PBEsol run on zinc blende cadmium selenide [F-43m], +1.5% biaxial strain in the (111) plane finished: lattice parameter along the a axis = 6.124 Å, mass density = 5.537 g/cc, mean distance to the closest neighbouring atom = 2.643 Å, minimum first-shell coordination distance d_min of Cd = 2.643 Å, longest Cd bond length in the first coordination shell = 2.655 Å, ε_⊥ (normal to the (111) plane) = -1.346 % [expt.: unstrained CdSe (sphalerite, F-43m): a = 6.084 Å; unstrained CdSe (zinc blende, F-43m): density = 5.66 g/cm³]
HSE03 run on SnSc2Te4, 2D sheet finished: calculated E_g (direct) = 1.495 eV
SevenNet-l3i5 (machine-learned potential) run on trigonal Al2InGaO6 [P-3m1] (remark: without LO-TO splitting) finished: highest Γ-point phonon frequency = 694 cm⁻¹
PBE run on SnGe3Cl8 [P-6m2] finished: reciprocal of the direction-averaged inverse hole effective mass = 2.514 m_0
PBE run on CdHgAsI [R3m] finished: mass density = 6.041 g/cc, mean distance to the closest neighbouring atom = 2.724 Å, lattice parameter along the a axis = 4.593 Å, cell length c = 23.24 Å, average distance from the I site to its 4 nearest neighbors = 3.175 Å
HSE03 run on GeSiO4 [Cmmm], +1% biaxial strain in the (001) plane finished: calculated E_g (direct) = 4.537 eV
PBE run on tetragonal MoC (molybdenum monocarbide) [P4/nmm], at 10 GPa finished: average DOS within approximately ±0.2 eV of the Fermi level = 0.508 states/eV per atom, average Fermi velocity = 6.077 10⁵ m/s, enthalpy difference with respect to the NiAs-type structure = 123.8 meV atom⁻¹
PBEsol run on rhombohedral ScIn2AlO6 [R3], +1% uniaxial strain along [0001] finished: electron band mass = 0.32 m_0